CuSb3Sr2Zn2 (P6_3/mmc) | PBEsol+D3(BJ) (remark: doubtful: it includes the strain energy of another functional's geometry) | E_f -0.53 eV per atom
MnPdGa2 (P4/mmm) | GGA-PBEsol (remark: not the ground state) | E_f -0.37 eV per atom
C6HfMo2Si3 (P3m1) | HSE (remark: doubtful: it includes the strain energy of another functional's geometry) | E_f 0.10 eV per atom
BiCdGaTe (R3m) | GGA-PBEsol | E_f -0.15 eV per atom
Au4Ga3P3 (P3m1) | WC (remark: doubtful: it includes the strain energy of another functional's geometry) | E_f 0.04 eV per atom
Cr2Ge2NbZr (P4mm) | r²SCAN | E_f -0.29 eV per atom
N2O5Zr4 (I4cm) | MACE-MPA-0 (machine-learned potential) | E_f -2.90 eV per atom
ZrCrGaC (P3m1) | GGA-PBEsol | E_f -0.40 eV per atom
Hg2LiMg3 (P4/mmm) | GGA-PBEsol | E_f -0.26 eV per atom
CTa3 (Cmcm) | GGA-PBEsol | E_f -0.13 eV per atom
MgSn4Te5 (I4/m) | GGA-PBEsol | E_f -0.38 eV per atom
ordered Sn1.25Si0.75C (P3m1) | GGA-PBEsol | E_f 0.48 eV per atom
K2CaH4 (I4/mmm) | HSE | E_f -0.36 eV per atom
CSiWZr (R3m) | GGA-PBEsol | E_f -0.38 eV per atom
VSn2S5Se (P3m1) | r2SCAN+rVV10 | E_f -0.67 eV per atom
Al2C3Mo5 (R-3m) | SevenNet-l3i5 (machine-learned potential) | E_f -0.14 eV per atom
AgAl3Mn2 (P4/mmm) | WC | E_f -0.20 eV per atom
CuGaTe2 (I4/mcm) | GGA-PBEsol | E_f 0.15 eV per atom [lab value: CuGaTe2 (I-42d): formation enthalpy = -168.2 kJ/mol]
ordered WS0.5Se1.5 (P3m1) | r2SCAN+D3(BJ) | E_f -0.70 eV per atom
Cd6Te7Zn (R3m) | r²SCAN | E_f -0.55 eV per atom
CoPS (Pca2_1) | mBEEF (remark: doubtful: it includes the strain energy of another functional's geometry) | E_f -0.60 eV per atom
TaW3 (Immm) | GGA-PBEsol | E_f -0.09 eV per atom
AuBi3O6 (P2/m) | r²SCAN | E_f -1.05 eV per atom
BaClPPb (Pmm2) | BEEF-vdW | E_f -1.08 eV per atom
HgPb2S4Sn (R-3m) | PET-OMAD-S (machine-learned potential) | E_f -0.40 eV per atom
GeS3Tl (P-31m) | r2SCAN+D3(BJ) | E_f -0.32 eV per atom
Mo2S2Se4Ti (P3m1) | rev-vdW-DF2 | E_f -0.89 eV per atom
Sn3As2Se6 (P-3) | r²SCAN | E_f -0.23 eV per atom
TiBi2FeO6 (R3) | r²SCAN | E_f -1.89 eV per atom
CdMg3O6Sn2 (P4mm) | HSE (remark: doubtful: it includes the strain energy of another functional's geometry) | E_f -1.64 eV per atom
La5TiSe4 (I4/m) | PET-OMat-S (machine-learned potential) | E_f -1.36 eV per atom
Cu2FeGeSe4 (Pmn2_1) | GGA-PBEsol (remark: not the ground state) | E_f -0.18 eV per atom